compound & symmetry & method & largest shear thickness coupling k2 [%] & largest clamped film e31f [C/m²] & largest harvesting figure [GPa] \\
\hline
CsGeB₃O₇ & Pna2₁, #33 & DFT-r2SCAN & 0.6 & 0.11 & 0.26 \\
SrLaON & R3m, #160 & DFT-r2SCAN & 21.4 & 2.27 & 13.0 \\